First-principles data

SnO(SO4) (#15) was studied in HSE06, where its formation energy from the elements equals -1.40 eV per atom.